zirconium at the Σ7 (321)[-111] symmetric tilt grain boundary in fcc copper, area per solute atom of 0.96 nm²; r2SCAN (remark: only its sign was checked against measurements); Rice-Wang change in the work of separation per solute atom (negative if embrittling) (solute at its most stable site on either fracture surface): 0.79 eV; change in the work of separation per area (solute at its most stable site on either fracture surface): 0.13 J/m²
Sc at the Σ17 (530)[001] symmetric tilt grain boundary in bcc Mo, one solute atom per 0.87 nm²; PBEsol (remark: only its sign in r2SCAN was checked against measurements); Rice-Wang change in the work of separation per solute atom (negative if embrittling) (solute at its most stable site on either fracture surface): -1.30 eV
As_Si at the coincidence-site-lattice interface between Si-terminated NiSi2(111) and O-terminated α-quartz SiO2(0001), solute coverage 1 atom per 0.88 nm², 7:4 coincidence cell, 19.1° rotation, SiO2 strained 2.4% and 2.4%; PBEsol (remark: the same calculation in r2SCAN missed its lab check; an idealized interface, with no sites tried inside the SiO2; the partner has distorted; the conductor would break within itself first; the bare oxygen-rich face may have a lower form); Rice-Wang change in the work of separation per solute atom (negative if embrittling) (solute on the NiSi2 fracture surface): -0.68 eV
tetragonal MoSi2(110)/bcc Ta(110) coincidence interface with Al substituting for Mo, area per solute 1.06 nm², surface cell ratio 3:7, relative rotation 24.7°, residual Ta strain 1.4% / -3.1%; RPBE (remark: the same calculation in r2SCAN missed its lab check; an idealized interface, with no sites tried inside the Ta; the conductor would break within itself first); Rice-Wang change in the work of separation per solute atom (negative if embrittling) (solute on the MoSi2 fracture surface): -1.24 eV
Cu in place of Al at the NiAl(110)/Ta(110) (bcc) coincidence interface, area per solute 0.70 nm², surface cell ratio 2:3, relative rotation 0°, residual Ta strain 0.1% / 0.1%; RPBE (remark: the same calculation in r2SCAN missed its lab check; an idealized interface, with no sites tried inside the Ta; the conductor would break within itself first); Rice-Wang change in the work of separation per solute atom (negative if embrittling) (solute on the NiAl fracture surface): 0.19 eV
Nb at the coincidence interface of Ru(0001) with Ti-terminated TiN(111), one solute atom per 1.01 nm², matched at 16:13 surface cells, rotated by 13.9°, TiN strained by 0.3% and 0.3%; RPBE (remark: the same calculation in r2SCAN missed its lab check; an idealized interface, with no sites tried inside the TiN; the conductor would break within itself first); Rice-Wang change in the work of separation per solute atom (negative if embrittling) (solute on the Ru fracture surface): -0.28 eV
Mo at the coincidence interface of Rh(111) with N-terminated wurtzite AlN(000-1), one solute atom per 0.75 nm², matched at 4:3 surface cells, rotated by 30°, AlN strained by -0.1% and -0.1%; RPBE (remark: the same calculation in r2SCAN missed its lab check; an idealized interface, with no sites tried inside the AlN; includes a transfer of charge that parted faces wouldn't have); Rice-Wang change in the work of separation per solute atom (negative if embrittling) (solute on the AlN fracture surface): -0.96 eV
(10-12) twin boundary in WC-type TaN with interstitial F, area per solute atom of 0.69 nm²; PBEsol (remark: not checked against measurements); Rice-Wang change in the work of separation per solute atom (negative if embrittling) (solute left where the cleavage finds it): -2.19 eV
atom of titanium replacing scandium at the coincidence interface joining the (111) face of Al3Sc to the (0001) face of ruthenium, area per solute 0.87 nm², surface cell ratio 3:13, relative rotation 16.1°, residual Ru strain 2.7% / 2.7%; PBEsol (remark: the same calculation in r2SCAN missed its lab check; an idealized interface, with no sites tried inside the Ru; the conductor would break within itself first); Rice-Wang change in the work of separation per solute atom (negative if embrittling) (solute on the Al3Sc fracture surface): 0.10 eV
interstitial N at the coincidence interface of Si-terminated NiSi2(111) with N-terminated TiN(111), solute coverage 1 atom per 0.88 nm², 7:12 coincidence cell, 10.9° rotation, TiN strained -2.8% and -2.8%; PBEsol (remark: the same calculation in r2SCAN missed its lab check; an idealized interface, with no sites tried inside the TiN; the fracture surfaces are metastable; the conductor would break within itself first); Rice-Wang change in the work of separation per solute atom (negative if embrittling) (solute on the NiSi2 fracture surface): -0.39 eV
interfacial Mn in the Cu(111)/TaN(111) coincidence cell (rocksalt TaN terminated by Ta), solute coverage 1 atom per 0.72 nm², 13:9 coincidence cell, 13.9° rotation, TaN strained -2.3% and -2.3%; r2SCAN (remark: this method missed its lab check; an idealized interface, with no sites tried inside the TaN; the partner has distorted; the conductor would break within itself first); Rice-Wang change in the work of separation per solute atom (negative if embrittling) (solute on the Cu fracture surface): -0.03 eV; change in the work of separation per area (solute on the Cu fracture surface): -0.01 J/m²
Ni at the Σ3 (112)[1-10] symmetric tilt grain boundary in fcc Rh, one solute atom per 0.71 nm²; r2SCAN (remark: only its sign was checked against measurements); Rice-Wang change in the work of separation per solute atom (negative if embrittling) (solute at its most stable site on either fracture surface): -0.17 eV; change in the work of separation per area (solute at its most stable site on either fracture surface): -0.04 J/m²
W at the Ir(111)/TaN(0001) coincidence interface with Ta-terminated WC-type TaN, solute coverage 1 atom per 1.02 nm², 16:13 coincidence cell, 13.9° rotation, TaN strained 2.7% and 2.7%; r2SCAN (remark: this method missed its lab check; an idealized interface, with no sites tried inside the TaN; the host has moments that may be an artifact; the conductor would break within itself first); Rice-Wang change in the work of separation per solute atom (negative if embrittling) (solute on the Ir fracture surface): -0.39 eV; change in the work of separation per area (solute on the Ir fracture surface): -0.06 J/m²
interfacial Ag in the Rh(111)/Al2O3(0001) coincidence interface (alpha polymorph of Al2O3, Al-terminated), solute coverage 1 atom per 0.75 nm², 3:1 coincidence cell, 30° rotation, Al2O3 strained -2.2% and -2.2%; r2SCAN (remark: this method missed its lab check; an idealized interface, with no sites tried inside the Al2O3; the cell's two interfaces act on each other across the thin layer; the host has moments that may be an artifact); Rice-Wang change in the work of separation per solute atom (negative if embrittling) (solute on the Rh fracture surface): -0.72 eV; change in the work of separation per area (solute on the Rh fracture surface): -0.15 J/m²
Mn substituting for Mo at the coincidence interface of tetragonal MoSi2(110) with Ti-terminated TiN(111), solute coverage 1 atom per 0.71 nm², 4:9 coincidence cell, 0.1° rotation, TiN strained 0.9% and 0.6%; PBEsol (remark: the same calculation in r2SCAN missed its lab check; an idealized interface, with no sites tried inside the TiN; the conductor would break within itself first); Rice-Wang change in the work of separation per solute atom (negative if embrittling) (solute on the TiN fracture surface): 2.49 eV
Sn at the Cu(111)/Mo(110) coincidence interface, area per solute 1.11 nm², surface cell ratio 10:8, relative rotation 5.3°, residual Mo strain 0.3% / -1.7%; RPBE (remark: the same calculation in r2SCAN missed its lab check; an idealized interface, with no sites tried inside the Mo; the conductor would break within itself first); Rice-Wang change in the work of separation per solute atom (negative if embrittling) (solute on the Mo fracture surface): -1.03 eV
Co substituting for Ru at the Σ5 (210)[001] symmetric tilt grain boundary in CsCl-type RuAl, one solute atom per 1.19 nm²; r2SCAN (remark: not checked against measurements; the host has moments that may be an artifact); Rice-Wang change in the work of separation per solute atom (negative if embrittling) (solute at its most stable site on either fracture surface): -0.31 eV; change in the work of separation per area (solute at its most stable site on either fracture surface): -0.04 J/m²; free-surface segregation energy from a substitutional site in bulk RuAl (negative if bound) (solute at its most stable site on either fracture surface): -0.57 eV
Cl at the Σ17 (530)[001] symmetric tilt grain boundary in bcc W, one solute atom per 0.88 nm²; PBEsol (remark: only its sign in r2SCAN was checked against measurements); Rice-Wang change in the work of separation per solute atom (negative if embrittling) (solute left where the cleavage finds it): -4.15 eV
Pt at the coincidence-type interphase boundary between (111)-oriented Cu and (0001)-oriented, Ta-terminated trigonal Ta2N, solute coverage 1 atom per 0.72 nm², 13:9 coincidence cell, 13.9° rotation, Ta2N strained -1.2% and -1.2%; r2SCAN (remark: this method missed its lab check; an idealized interface, with no sites tried inside the Ta2N; the conductor would break within itself first); Rice-Wang change in the work of separation per solute atom (negative if embrittling) (solute on the Cu fracture surface): 0.16 eV; change in the work of separation per area (solute on the Cu fracture surface): 0.04 J/m²
Cl substituted on the Cu sublattice at the Al-terminated θ-CuAl2(001) ‖ N-terminated WC-type TaN(0001) coincidence interface, solute coverage 1 atom per 1.08 nm², 3:15 coincidence cell, 15° rotation, TaN strained 0.1% and -3.7%; PBEsol (remark: the same calculation in r2SCAN missed its lab check; an idealized interface, with no sites tried inside the TaN; the fracture surfaces are metastable; may depend strongly on the coverage; the conductor would break within itself first); Rice-Wang change in the work of separation per solute atom (negative if embrittling) (solute on the CuAl2 fracture surface): -1.61 eV
CuAl2 (θ phase) (211) twin boundary with In on Cu sites, area per solute atom of 0.74 nm²; r2SCAN (remark: not checked against measurements; a lower, rearranged form isn't counted); Rice-Wang change in the work of separation per solute atom (negative if embrittling) (solute at its most stable site on either fracture surface): -1.83 eV; change in the work of separation per area (solute at its most stable site on either fracture surface): -0.40 J/m²; free-surface segregation energy from a substitutional site in bulk CuAl2 (negative if bound) (solute at its most stable site on either fracture surface): -2.24 eV
Co solute at the Σ3 (112)[1-10] STGB in fcc Ir, area per solute atom of 0.72 nm²; PBEsol (remark: only its sign in r2SCAN was checked against measurements); Rice-Wang change in the work of separation per solute atom (negative if embrittling) (solute at its most stable site on either fracture surface): 0.02 eV
C11b WSi2 with Co substituted on Si sites at the (112)[1-10] symmetric tilt grain boundary, area per solute atom of 0.82 nm²; r2SCAN (remark: not checked against measurements); Rice-Wang change in the work of separation per solute atom (negative if embrittling) (solute at its most stable site on either fracture surface): 0.63 eV; change in the work of separation per area (solute at its most stable site on either fracture surface): 0.12 J/m²; free-surface segregation energy from a substitutional site in bulk WSi2 (negative if bound) (solute at its most stable site on either fracture surface): -0.40 eV
Co substituting for Ir at the coincidence interface of IrAl(110) with O-terminated α-quartz SiO2(0001), one solute atom per 1.27 nm², matched at 10:6 surface cells, rotated by 0°, SiO2 strained by 1.4% and -0.6%; r2SCAN (remark: this method missed its lab check; an idealized interface, with no sites tried inside the SiO2; the partner has distorted; the host has moments that may be an artifact; the conductor would break within itself first; the fracture surfaces are metastable; the bare oxygen-rich face may have a lower form); Rice-Wang change in the work of separation per solute atom (negative if embrittling) (solute on the IrAl fracture surface): 0.28 eV; change in the work of separation per area (solute on the IrAl fracture surface): 0.04 J/m²